formula  symmetry  system  functional  remark  energy relative to the unstrained cell [meV/atom]
ZrAl2 (zirconium dialuminide)  P6/mmm, no. 191  ε_[1-100] = -3%, uniaxial  HSEsol  doubtful  10.22